The (210) face of Rh2ZnAl (Fm-3m) was studied in DFT (r2SCAN), where its surface formation energy equals 2.40 J m⁻². The (331) face of TaCoSi (F-43m) (no spin) was studied in DFT (r2SCAN) (remark: may be polar), where its surface formation energy equals 3.06 J m⁻². Within DFT (r2SCAN), the (110) face of Ba4Pt3Si20 (Pm-3n) is found to have a surface formation energy of 0.94 J m⁻². Within DFT (r2SCAN), the (132) face of Li2Ca6Mg3ZrS12 (C2/m) is found to have a surface formation energy of 0.47 J m⁻². Within DFT (r2SCAN), the (101) surface of ZrSn3O8 (P-421m) is found to have a surface formation energy of 1.49 J m⁻². Within r2SCAN+rVV10, the (0001) surface of BaC6 (P63/mmc) (another cut) is found to have a surface formation energy of 0.79 J m⁻². The (011) face of Cs2Cd3S4 (Ibam) was studied in DFT (r2SCAN), where its surface formation energy equals 0.39 J m⁻². The (110) face of Ba7Bi3 (I4/mmm) was studied in r2SCAN+rVV10, where its surface formation energy equals 0.40 J m⁻². Within DFT (r2SCAN), the (311) face of LaPt4In (F-43m) is found to have a surface formation energy of 1.32 J m⁻². Within DFT (r2SCAN), the (111) surface of SrNdAlGeO6 (P21/m) is found to have a surface formation energy of 1.43 J m⁻². The (310) surface of Al2TiO5 (Cc) was studied in DFT (r2SCAN) (remark: may be polar), where its surface formation energy equals 1.70 J m⁻². The (20-1) face of W3Al2Si4 (C2) was studied in DFT (r2SCAN), where its surface formation energy equals 2.25 J m⁻². The (010) face of alpha-MoO3 (Pnma) was studied in r2SCAN+U, where its surface formation energy equals 0.07 J m⁻². The (111) surface of BaTa2O6 (Fm-3m) was studied in DFT (r2SCAN) (remark: may be polar), where its surface formation energy equals 2.20 J m⁻². The (021) face of ScIrZn (Cmcm) was studied in DFT (r2SCAN), where its surface formation energy equals 1.45 J m⁻². Within DFT (r2SCAN), the (31-1) face of SiB12C2 (Cm) (remark: may be polar) is found to have a surface formation energy of 2.97 J m⁻². The (001) face of Sc17TaMo2TcO36 (P1) was studied in DFT (r2SCAN), where its surface formation energy equals 0.88 J m⁻². The (120) face of Nb3Co2NiSi3 (Pnma) was studied in DFT (r2SCAN), where its surface formation energy equals 2.69 J m⁻². The (010) surface of ZnUO4 (Pbcn) was studied in DFT (r2SCAN), where its surface formation energy equals 0.91 J m⁻². The (011) face of Li13Zn11N12 (Pmm2) was studied in DFT (r2SCAN), where its surface formation energy equals 1.08 J m⁻². Within DFT (r2SCAN), the (102) face of ThSiC2 (I-42d) is found to have a surface formation energy of 1.43 J m⁻². The (331) face of half-Heusler TaPtGa was studied in DFT-PBEsol (remark: may be polar), where its surface formation energy equals 2.28 J m⁻². The (112) face of Mg3In4Ga (I4/mmm) was studied in DFT (r2SCAN), where its surface formation energy equals 0.52 J m⁻². Within DFT (r2SCAN), the (111) face of Li4Cu2AlSn2BS10 (P222_1) is found to have a surface formation energy of 0.51 J m⁻².